crystal & symmetry & system & theory & result & experiment \\
\hline
ScAlO3 & R3c & - & MACE-MPA-0 (machine-learned potential) & modulus of rigidity (Hill average) 102.8 GPa; E$_{Hill}$ 259.0 GPa; elastic modulus C$_{11}$ 367.6 GPa; elastic modulus C$_{12}$ 159.9 GPa; elastic modulus C$_{13}$ 91.52 GPa; elastic modulus C$_{33}$ 249.0 GPa & ScAlO3 (perovskite, Pnma): shear modulus = 140 GPa (isotropic aggregate value) \\
rock-salt HfC & Fm$\bar{3}$m & - & GGA-PBEsol & density of states within about 0.2 eV of the Fermi energy 0.144 states/eV per atom; modulus of rigidity (Hill average) 191.4 GPa; E$_{Hill}$ 459.5 GPa; elastic modulus C$_{11}$ 553.1 GPa; elastic modulus C$_{12}$ 106.7 GPa; elastic modulus C$_{44}$ 172.7 GPa & shear modulus = 179 GPa (ceramic, 298 K, self-bonded sintered compact), Young's modulus = 410 GPa (reference value at or below room temperature), C11 = 500 GPa (B1 NaCl, 298 K), C12 = 114 GPa (B1 NaCl, 298 K), C44 = 180 GPa (B1 NaCl, 298 K) \\
SnS$_2$ & - & freestanding sheet, +1% equibiaxial in-plane strain & DFT-LDA & directionally averaged hole effective mass (harmonic mean) 0.453 mₑ & - \\
HgZn5Te6 & Pm & - & Stillinger-Weber (force field) & minimum optical phonon frequency ω$_{min}$ at the Γ point (imaginary modes negative) 40.93 cm-1 & - \\